Crystal	Case	Theory	Remark	Result
amorphous InGaZnO4 generated with a cooling rate of 3 K/ps	O atom (of a hydroxyl; neighbours Ga at 1.97 Å (which has 4 O), In at 2.23 Å (5 O), In at 2.58 Å (6 O); H at 0.993 Å; 0.99 Å from the defect) at interstitial H (charge -1; as a hydroxyl; nearest metals Ga at 2.3 Å, Ga at 2.5 Å, In at 2.7 Å, In at 2.9 Å and Ga at 2.9 Å)	r²SCAN ΔSCF	a learned potential made the glass; it may ionize in a larger cell; metals trap two of the electrons, and in HSE06 such forms are almost never as stable as charge +1; includes a lasting rearrangement of the glass; without the cell's charged background, about 0.2 eV higher per unit of positive charge	O 1s XPS binding energy shift vs. the mean over O atoms in the defect-free film 1.53 eV
silanol-terminated SiO2 (α-cristobalite, (101) face) with 4.9 single ≡Si–OH sites per nm²	O atom (in a molecule with no bond to the surface; bonded to C; one of 2 alike) of intact adsorbed CoCp(CO)2, areal coverage of 0.61 per square nanometer	PBEsol ΔSCF on r²SCAN+rVV10 geometries	not checked against measurements	core-level O 1s binding-energy shift (relative to O bonded to C in gaseous CoCp(CO)2) 0.35 eV